According to r2SCAN, triclinic W₅La₃₆AsO₇₂ in P1̄, triclinic has a formation enthalpy of -3.44 eV/atom.
According to r2SCAN, from the Fermi surface, hexagonal Ba₂Ca₃Al₅Si₅ (barium calcium aluminum silicide) in P6̄m2, hexagonal has a mean plasma frequency of 3.32 eV.
According to r2SCAN, for its lowest face, orthorhombic Th₃Co₂Si₃ (thorium cobalt silicide) in Cmcm, orthorhombic has an E_surf of 1.10 J m-2 and an electron work function of 3.10 eV.
At the r2SCAN with independent particles and HSE06's gap, where absorption reaches 1 per μm level, Cu2MgSnS4 in I-42m (gap: HSE06, wavelength: 589, thickness: 500) shows an optical absorption edge taken at α = 1 μm⁻¹ of 1.61 eV.
At the r2SCAN level, monoclinic GaAl₂Te₃ (gallium aluminum telluride) in C2/m, monoclinic shows a net magnetic moment μ of 0.00 Bohr magnetons per atom.
At the r2SCAN level, HfGe2O6 in C2/c shows an electron polaron level below the CBM of 2.49 eV, an energy gain on self-trapping of an excess electron of 0.24 eV and an electron self-trapping energy at a metal or metalloid site of 0.24 eV.
At the r2SCAN level, orthorhombic C₄N₆ in Cmce, orthorhombic shows a formation enthalpy of 0.71 eV/atom.
According to r2SCAN+U, monoclinic V₂O₃ (vanadium oxide) in C2/c, monoclinic has a formation enthalpy of -2.52 eV/atom. Experimentally, V2O3 (R-3c) has a formation enthalpy of -296 kcal/mol (298 K).
At the r2SCAN level, the (1 0 0) surface of orthorhombic Ru₂P (ruthenium phosphide) in Pnma, orthorhombic shows a surface energy γ of 2.16 J m-2.
At the r2SCAN level, orthorhombic Y₃AgN (yttrium silver nitride) in Imma, orthorhombic shows a formation enthalpy of -0.92 eV/atom.
According to DD-RSH-CAM with spin-orbit coupling, orthorhombic Ca₃InP₃ (calcium indium phosphide) in Pnma, orthorhombic has a calculated energy gap of 1.83 eV.
According to r2SCAN, triclinic Nb₄₈NiSi₁₅ (niobium nickel silicide) in P1, triclinic has a volume per atom of 17.0 Å³ per atom.
According to r2SCAN, the (1 0 4) tetragonal Ti₂Cu₂Nd₂Ba₂O₁₁ surface in P4/mmm, tetragonal has a surface energy γ of 1.17 J m-2.
At the PBEsol level, a dilute In solute in FeB-type HfSi in Pnma shows an E_sol(In) of 1.10 eV, a heat of solution of indium at its solubility limit of 1.10 eV and an In-induced volume change per dopant atom of 10.3 Å^3.
At the r2SCAN+rVV10 level, orthorhombic PtGeSe in Pca2₁, orthorhombic shows a calculated energy gap of 0.64 eV.
According to r2SCAN, tetragonal Mn₂FeGe₅ (manganese iron germanide) in P4̄n2, tetragonal has a modulus of elasticity in shear of 75 GPa and an elastic modulus of 174 GPa.
According to HSE06, triclinic AuCd₇Ag₁₆Si₈O₃₂ in P1, triclinic has a calculated min. direct gap of 0.96 eV.
At the r2SCAN level, rhombohedral KTbTe₂ (potassium terbium telluride) in R3̄m, rhombohedral shows a volume per atom of 35.8 Å³ per atom.
At the band alignment in G0W0 (on r2SCAN's bands) level, the (0 0 1) surface of orthorhombic BiScS₃ (bismuth scandium sulfide) in Pnma, orthorhombic (against: Si) shows a quasiparticle ionisation energy (IE) from G_0W_0 of 6.82 eV, an electron affinity from one-shot GW of 4.45 eV, a ΔE_c relative to Si (G₀W₀, lowest-energy surface) of 0.17 eV, a hole barrier height from Si (G0W0, most stable facet) of 0.88 eV and a lowest carrier injection barrier from silicon in single-shot GW of 0.17 eV.
According to G₀W₀@r2SCAN, trigonal RbK₃Se₂O₆ in P3̄, trigonal has a calculated smallest vertical QP gap minus fundamental QP gap (G₀W₀ without e–h interaction) of 0.27 eV.
At the HSE06 level, Ge in P43212 shows a HSE06 hole complexity factor of 12.7, a minimum effective mass of holes over all directions at the HSE06 level of 0.22 m0, a largest eigenvalue of the HSE06 hole effective mass tensor of 0.72 m0, a minimum vertical separation between the two highest valence bands near the VBM (HSE06) of 0.04 eV, an assured hole Fermi surface complexity factor (HSE06) of 12.7 and an assured DOS mass m_d* for holes from HSE06 of 1.59 m0.
At the DD-r2SCANH with spin-orbit coupling level, Cu2ZnIn2S5 in Cm shows a calculated energy gap of 1.13 eV.
According to r2SCAN+rVV10, against HSE06's band edges, the Cu interstitial in orthorhombic SnSCNF in Pnma, orthorhombic has a donor ionization energy of 1.19 eV, an acceptor level above the VBM of 2.37 eV and a depth of the defect's deepest level from the nearer band edge of 1.19 eV.
According to r2SCAN+rVV10, Li2AuGe in F-43m has an equilibrium crystal shape (ECS) elongation of 1, an equilibrium morphology flatness of 1, a dominant facet family's share of the equilibrium crystal shape (ECS) area of 95 %, a Wulff-averaged surface energy of 0.773 J m-2, a formation energy of a 5 nm nanoparticle of -0.386 eV/atom and a Wulff shape sphericity Ψ of 0.87.